DFT results

Within r²SCAN+rVV10, tetragonal NiRu₄Hf₅(110) surface (P4/mmm) (t_film = 9.0 Å) is found to have a density of electronic states g(E) within roughly 0.2 eV on either side of the Fermi level of 0.670 states/eV per atom.

orthorhombic trinickel boride(100) surface (Cmcm) (t_film = 4.1 Å) was studied in GGA-PBEsol, where its density of electronic states g(E) within roughly 0.2 eV on either side of the Fermi level equals 1.307 states/eV per atom.

Within r²SCAN, hexagonal In₃Ag₂Au₃(10-11) surface (P6₃/mcm) (t_film = 11.0 Å) is found to have a density of electronic states g(E) within roughly 0.2 eV on either side of the Fermi level of 0.323 states/eV per atom.

rhombohedral GaCu₄Te₅ (R3m) was studied in OFR2, where its density of electronic states g(E) within roughly 0.2 eV on either side of the Fermi level equals 0.584 states/eV per atom.